barium nickel fluoride (Cmc2_1) by HSE06 (on a learned potential's structures, which DFT didn't relax again where its forces were small, with any size correction from that potential's own relaxations, and in HSE06's lattice) (remark: here with no correction for the supercell's size) => F vacancy migration barrier along the lowest-energy path (HSE06) 0.289 eV
Co1 F6 Zn1 (R-3) by HSE06 (on a learned potential's structures, which DFT didn't relax again where its forces were small, with any size correction from that potential's own relaxations, and in HSE06's lattice) (remark: here with no correction for the supercell's size) => F vacancy migration barrier along the lowest-energy path (HSE06) 0.768 eV
F4 Ni1 Sn1 (C2/c), ion: F, by: vacancy, directions: 1 by HSE06 (on a learned potential's structures, which DFT didn't relax again where its forces were small, with any size correction from that potential's own relaxations, and in HSE06's lattice) => F vacancy migration barrier along the lowest-energy path (HSE06) 0.511 eV
BaMgF4 (Cmc21) by a search for hops corrected in HSE06 (with a learned potential, which alone relaxed some or all structures) (remark: here with no correction for the supercell's size) => F vacancy migration barrier along the lowest-energy path (HSE06) 0.208 eV
F10 Mg3 Tl4 (I4/mmm) by a search for hops corrected in HSE06 (with a learned potential, which alone relaxed some or all structures) => F vacancy migration barrier along the lowest-energy path (HSE06) 0.472 eV
F7 K3 Mg2 (I4/mmm) by a search for hops corrected in HSE06 (with a learned potential, which alone relaxed some or all structures) => F vacancy migration barrier along the lowest-energy path (HSE06) 0.379 eV